Computed values

* CoAl<sub>5</sub> (P4/mmm, #123): DFT-PBEsol mean atomic volume 15 Å³/atom
* Pd5Ag (C2/m): EAM (force field) mean atomic volume 15 Å³/atom